With PET-MAD-S 1.6 (machine-learned potential), we obtain for VNbWRu<sub>3</sub> [P4mm] (+1.6% equibiaxial strain in (001), other strain components zero) an elastic strain energy of 11.67 meV/atom and a mean in-plane stress σ<sub>∥</sub> (positive = tensile) of 7.674 GPa.
With SevenNet-l3i5+D3(BJ) (machine-learned potential), we obtain for Sr<sub>2</sub>NF [Fd-3m] a bulk modulus K of 57 GPa.
With DFT-PBEsol, we obtain for Cr<sub>3</sub>NiP<sub>4</sub> [Pm] a net spin moment of 0.20 Bohr magnetons per atom.
Calculations on Ga4P2AsSb [P3m1] (+3% biaxial strain in the (0001) plane, other dimensions held) with DFT-PBEsol yield an elastic strain energy of 19.77 meV/atom and a mean in-plane stress σ<sub>∥</sub> (positive = tensile) of 4.475 GPa.
With hybrid DFT (HSE06), we obtain for TiIrGe [P-62m] a volume of 15.1 Å3/atom.
With DFT (r2SCAN), we obtain for GaAl<sub>4</sub>P<sub>2</sub>As<sub>3</sub> [R3m] a harmonic average of the effective mass of holes over crystal directions of 0.267 m0.
With hybrid DFT (HSE06), we obtain for MgCd<sub>5</sub>Se<sub>6</sub> [P-62m] (lattice parameters set to Ca<sub>5</sub>MgSe<sub>6</sub> values) a mean nearest-neighbour distance of 2.831 Å and an average nearest-neighbor distance at the 5-coordinate Cd site of 2.885 Å.
Calculations on Ti2GeAs3 [P-4m2] (on the lattice of Hf2GeAs3) with DFT (r2SCAN) yield a calculated bandgap of 0.00 eV.
With DFT-PBEsol, we obtain for Fe<sub>2</sub>PtPd<sub>3</sub>Ir<sub>2</sub> [Pmmm] a net spin moment of 0.99 Bohr magnetons per atom.
With DFT-PBEsol, we obtain for NbCu<sub>7</sub> [Fm-3m] a volume of 12.5 Å3/atom.
With SevenNet-0 (machine-learned potential), we obtain for LiSc<sub>2</sub>NbO<sub>6</sub> [P2<sub>1</sub>/c] a ΔH<sub>f</sub> of -2.99 eV per atom.
With DFT (r2SCAN), we obtain for TiCo<sub>2</sub>PtAl<sub>2</sub> [Amm2] a volume of 13.1 Å3/atom.
With hybrid DFT (HSE06), we obtain for Zr<sub>2</sub>FeIr<sub>2</sub>CoAl<sub>2</sub> [P-4m2] (uniaxially strained by +0.5% along [001]) a mean density of states in a window of roughly ±0.2 eV centred on E<sub>F</sub> of 0.109 states/eV per atom, a spin polarization near the Fermi level of 100 % and a largest single-site spin moment (m<sub>max</sub>) of 1.611 μB.
Calculations on Cr<sub>4</sub>PdAlS<sub>8</sub> [F-43m] (FM configuration) with DFT-PBEsol yield a volume of 17.1 Å3/atom.
With Stillinger-Weber (force field), we obtain for ordered CdSe<sub>0.2</sub>Te<sub>0.8</sub> [I-4m2] a volume of 32.7 Å3/atom.
Calculations on Pt2CuAgGa4 [Pm] with DFT-PBEsol yield a ΔH<sub>f</sub> of -0.35 eV per atom.